Calculated properties

elementary step NH₃* → NH₂* + H* on O-covered Ru(0001) with 11.8 preadsorbed O atoms per nm², in-plane cell area 1.02 nm² | RPBE//rev-vdW-DF2 (remark: not checked against measurements) | ΔE_rxn (species adsorbed separately): 1.54 eV
elementary step CH₃OH* → CH₃O* + H* on F-covered Mo(110) with 7.1 preadsorbed F atoms per nm², in-plane cell area 1.12 nm² | RPBE//rev-vdW-DF2 (remark: not checked against measurements) | ΔE_rxn (species adsorbed separately): -0.89 eV
bare W(110) slab, reaction AlMe3 → AlMe2* + Me* (AlMe3 = trimethylaluminium), A = 1.13 nm² per cell | RPBE//r²SCAN+rVV10 (remark: not checked against measurements; other bonds change too) | ΔE_rxn (separated reactants → adsorbed products, surface annealed): -1.49 eV
methyl-functionalized amorphous SiO₂ (model of SiOCH) with 2.8 Si-CH₃/nm² and 1.4 OH/nm², reaction O-H* + Hf(OiPr)4 → O-Hf(OiPr)3* + iPrOH (Hf(OiPr)4 = tetraisopropoxohafnium), A = 1.45 nm² per cell | optB88-vdW//r²SCAN+rVV10 (remark: not checked against measurements; one patch of a glass that a learned potential made; the slab may have a lower form) | reaction energy to the adsorbed products, relative to the separated reactants: -2.07 eV | ΔE, separated reactants → separated products: -0.98 eV | by-product desorption energy: 1.09 eV
PO* → O* + P* on the Si-terminated IrSi(011) surface (b < a < c setting) | r²SCAN+rVV10//rev-vdW-DF2 (remark: not checked against measurements) | ΔE_rxn (species adsorbed separately): 1.10 eV
otherwise H-saturated Ge(001)(2×1), reaction SiCl2(g) → SiCl2* (addition to dangling bonds; the Si atom bridges the two sites) at the two atoms of one dimer (bare Ge and bare Ge), A = 2.56 nm² per surface cell | rev-vdW-DF2//r²SCAN+rVV10 (remark: not checked against measurements) | reaction energy with the separated reactants as the zero of energy, to the product: -1.80 eV
bare Co(0001) slab, reaction [C5H7O2]* + HfCl4 → Cl* + [C5H7O2]HfCl3* at a full inhibitor layer of acetylacetone (enol) (bound by Hacac → C5H7O2* + ½ H2; 2.7 per nm²), A = 1.47 nm² per cell | optB88-vdW//r²SCAN+rVV10 (remark: not checked against measurements) | reaction energy to the adsorbed products, relative to the separated reactants: -1.05 eV
amorphous Si3N4 with 4.3 NH2 and 4.3 NH per nm², reaction N-H* + MoCl5 → N-MoCl4* + HCl at a full inhibitor layer of trichloro(propyl)silane (bound by Si(nPr)Cl3 + H* → SiC3H7Cl2* + HCl; 2.6 per nm²), 1.16 nm² cell | optB88-vdW//r²SCAN+rVV10 (remark: not checked against measurements; its edge-sharing tetrahedra may be unusually reactive; one patch of a glass that a learned potential made; the slab has a lower form) | reaction energy to the adsorbed products, relative to the separated reactants: 1.04 eV | ΔE, separated reactants → separated products: 0.63 eV
bare Cu(111) slab, reaction SiH3(NiPr2) → C6H16NSi* + H* (by C-H scission; SiH3(NiPr2) = (diisopropylamino)silane) at a full inhibitor layer of butanethiol (bound by BuSH → C4H9S* + ½ H2; 6.1 per nm²), less one molecule per cell,, A = 1.48 nm² per cell | rev-vdW-DF2//r²SCAN+rVV10 (remark: not checked against measurements; other bonds change too) | reaction energy to the adsorbed products, relative to the separated reactants: 1.50 eV
step Al(CH₃CH(CH₂)CH₃)Cl₂* → AlCl₂* + CH₃CH(CH₂)CH₃* on the Al/Sc-terminated Al₃Sc(111) surface | r²SCAN+rVV10//rev-vdW-DF2 (remark: this method puts whole depositions too far uphill) | ΔE_rxn (species adsorbed separately): 0.23 eV
reaction of adsorbed cyclo[C(CHCH)CCHCHCH] with adsorbed O to adsorbed cyclo[C(CCH)CCHCHCH] and OH on Rh(211) | rev-vdW-DF2 (remark: not checked against measurements) | ΔE_rxn (species adsorbed separately): -0.32 eV
adsorbate-free ZrN(100), etch step CCl4(g) → CCl3 (on 2 Zr) + Cl (on 1 Zr), where the CCl3 is held only through its Cl, with no bond from its C to the surface (CCl4 breaking its C-Cl bond), surface area of 1.36 nm² per cell | rev-vdW-DF2//r²SCAN+rVV10 (remark: not checked against measurements; a far lower form of the product probably exists; its electronic state is in doubt) | reaction energy with the separated reactants as the zero of energy: -3.84 eV